Simulation summary

r²SCAN+rVV10 run on AgPdCl4 [P-1] finished: interlayer distance in the bulk crystal = 5.47 angstrom, minimum interlayer atom–atom distance = 3.42 angstrom